{"compound": "CuLuSeTe", "space_group": "P3m1", "method": "DFT-r2SCAN", "ρ_calc [g/cm^3]": 7.36, "decomposition energy (negative if stable) [meV atom⁻¹]": 61, "cohesive energy per atom [eV/atom]": 4.41}
{"compound": "ZnI2", "space_group": "Ibam", "system": "Li on Zn's site", "method": "r2SCAN+rVV10, against HSE06's band edges", "dopant acceptor ionization energy EA − EV [eV]": 1.21, "depth of the deepest CTL from the closest band edge [eV]": 1.21}
{"compound": "N19Nb18", "space_group": "C2", "method": "DFT-r2SCAN", "ΔEf [eV/atom]": -1.27}
{"compound": "AlCu9", "space_group": "Pbcm", "method": "DFT-r2SCAN", "rigidity modulus [GPa]": 52, "Young's modulus [GPa]": 141}